tBuNH2 adsorbed on Si(100)-(2×1), with one H on each dimer atom, intact molecule, surface coverage 0.85 nm^-2 by ωB97M-V//r2SCAN+rVV10 (remark: not checked against measurements) → adsorption energy (negative if bound) -0.39 eV
3-hexyne adsorbed on α-cristobalite SiO2(101) with 4.9 single silanols per nm², intact molecule, surface coverage 0.61 nm^-2 by RPBE-D3//r2SCAN+rVV10 (remark: the same calculation in r2SCAN+rVV10 missed its lab check) → adsorption energy (negative if bound) -0.67 eV
CH2 adsorbed on Ir(111), with a quarter layer of O in fcc hollows (2×2), coverage 0.98 per nm², intact by vdW-DF2 (remark: not checked against measurements; partly dissociated, with a bond stretched by over 18%; at best metastable, as a reacted form is lower in r2SCAN+rVV10) → adsorption energy (negative if bound) -3.57 eV
BMe3 adsorbed on hydroxylated α-Al2O3(0001), with 15.3 bridging OH per nm², intact molecule, surface coverage 0.73 nm^-2 by rev-vdW-DF2//r2SCAN+rVV10 (remark: not checked against measurements) → adsorption energy (negative if bound) -0.49 eV
HfCl4 adsorbed at aminated monoclinic HfO2(001) (bridging NH2: 3.8 nm⁻², bridging OH: 3.8 nm⁻²), intact molecule, surface coverage 0.95 nm^-2 by HSE06-D3//r2SCAN+rVV10 (remark: not checked against measurements; the surface is metastable, as it has a lower form) → adsorption energy (negative if bound) -2.65 eV
MoOF4 on the (110) surface of molybdenum precovered with 23.2 boron atoms per nm², cell cross-section 1.12 nm^2 by r2SCAN+rVV10//rev-vdW-DF2 (remark: the same calculation in rev-vdW-DF2 missed its lab check on clean surfaces) → adsorption energy E_ads (negative = bound) -0.53 eV